Bi₈Ga₁₅NbP₈ (space group C2, no. 5) was studied in r2SCAN+rVV10, where its ρ equals 6.29 g cm⁻³, its formation energy with respect to competing phases equals 157 meV/atom and its energy of cohesion equals 3.30 eV/atom.
The (0001) face of CTi₂Tl MAX phase was studied in PBEsol, where its surface energy γ equals 1.81 J/m^2.
Within r2SCAN, β-NaVO3 (space group Pnma) is found to have a B0 of 36 GPa.
Fluorine at an interstitial site (Fᵢ) in IrO₆Sc₃ (space group R3̄, no. 148) was studied in the study of a defect in HSE06 (with r2SCAN's lattice and size correction), where its HSE06 acceptor ionisation energy of the defect, measured from the top of the valence band equals 0.64 eV and its deepest defect level from the nearest band edge (HSE06) equals 0.64 eV.
Within r2SCAN, the (131) face of Ge₇Y₃ (space group Cmmm, no. 65) is found to have a surface energy γ of 0.81 J/m^2.
B2 RuSi was studied in PBEsol, where its volume equals 12.3 Å³ per atom.
In₂S₂Te (space group I4₁md, no. 109) was studied in r2SCAN, where its ρ equals 4.34 g cm⁻³, its formation energy with respect to competing phases equals 17 meV/atom and its energy of cohesion equals 3.24 eV/atom.
Within r2SCAN, Al₇B₁₆Bi₈MnO₄₈ (space group C2, no. 5) is found to have a B0 of 29 GPa.
Hydrogen at an interstitial site (Hᵢ) in As₄Cd₂Ge (space group Pnma, no. 62) was studied in the study of a defect in HSE06 (with r2SCAN's lattice and size correction), where its E_f(H_i⁺, EF = E_VBM) from HSE06 referenced to H₂(g) equals 1.14 eV.
The (100) surface of YInN2 (space group Pna21) was studied in r2SCAN, where its IP equals 3.93 eV.
Within r2SCAN+rVV10, Zn3SeS2 (space group Cmc21) is found to have a G-modulus of 33 GPa and an elastic modulus of 86 GPa.
Within r2SCAN+rVV10, the (111̄) face of BrHg₂I₃ (space group Cm, no. 8) is found to have a surface energy γ of 0.15 J/m^2.
AsGeHf (space group P4/nmm, no. 129) was studied in r2SCAN, where its enthalpy of formation equals -0.71 eV/atom.
Within r2SCAN, Bi₆O₁₂Sb (space group R3̄, no. 148) is found to have a G-modulus of 27 GPa and an elastic modulus of 74 GPa.
Au₃Bi₂In (space group Cmcm, no. 63) was studied in r2SCAN+rVV10, where its enthalpy of formation equals -0.09 eV/atom.
Within r2SCAN, tetragonal O₄TiZn₂ is found to have an enthalpy of formation of -2.36 eV/atom. In experiments on it, the formation enthalpy is -1649.8 kJ/mol (tetragonal, 298 K).
Within r2SCAN, Al₄CaGd (space group F4̄3m, no. 216) is found to have a ρ of 4.07 g cm⁻³, a formation energy with respect to competing phases of 17 meV/atom, an energy of cohesion of 3.86 eV/atom and a density of states at the Fermi level of 0.44 per eV per atom.
A neutral missing oxygen atom (VO) in columbite CaNb₂O₆ was studied in r2SCAN, where its net moment change per monovacancy (ΔM_vac) equals 0.00 μ_B.
The (100) surface of Pd5B2 (space group C2/c) was studied in r2SCAN (remark: on (100), next to Pd), where its dissociation barrier of adsorbed H₂S (r2SCAN) equals 0.10 eV, its r2SCAN energy of H₂S fragments coadsorbed on neighboring sites equals -1.49 eV and its transition-state energy ETS for dissociative adsorption of H₂S (r²SCAN) equals -0.713 eV.
Within r2SCAN, N₁₀ScYZr₈ (space group P4/m, no. 83) is found to have a magnetic moment of 0.00 μB per atom.
CdHf₃Pd₁₂ (space group P4/mmm, no. 123) was studied in r2SCAN, where its magnetic moment equals 0.00 μB per atom.
Within band alignment in G0W0 (on r2SCAN's bands), the (100) face of defect chalcopyrite Ga₂HgS₄ (remark: about 0.6 eV less on a face of like energy) is found to have a G0W0 ionization potential of the most stable surface of 8.03 eV and an E_vac − E_CBM (G_0W_0) of 5.00 eV.
The (261̄) face of Ni₇Zr₂ (space group C2/m, no. 12) (spin polarization neglected) was studied in r2SCAN, where its electron work function equals 4.05 eV.
The (11-20) surface of Hg4Se3S (space group P3221) was studied in r2SCAN+rVV10, where its surface energy γ equals 0.36 J/m^2.
The (120) face of AgCs₃Sn₄ (space group Pmmn, no. 59) was studied in r2SCAN+rVV10 (remark: perhaps lowered by a distortion), where its surface energy γ equals 0.30 J/m^2.
Bi₂O₅Ti (space group P2₁, no. 4) (spin polarization neglected) was studied in r2SCAN, where its enthalpy of formation equals -2.02 eV/atom.
The (101̄0) face of PtTl (space group P6₃/mmc, no. 194) was studied in r2SCAN, where its electron work function equals 4.14 eV.
The (10-17) surface of BaCu4Ge2 (space group R-3m) was studied in r2SCAN, where its surface energy γ equals 0.94 J/m^2.
Al₁₀O₁₆Zn (space group R3m, no. 160) was studied in G0W0@r2SCAN, where its computed electronic energy gap Eg in the G0W0 approximation equals 7.96 eV.
Within r2SCAN+U, O₇Sc₂V₂ (space group C2/m, no. 12) is found to have a ρ of 3.60 g cm⁻³.
Within r2SCAN, the (021) face of Al₈In₇O₃₂SbZn₈ (space group C2/m, no. 12) is found to have an IP of 5.04 eV.
Within r2SCANh, Mo₂O₃₆Sc₁₈Se (space group P3̄, no. 147) is found to have a computed Eg of 3.64 eV.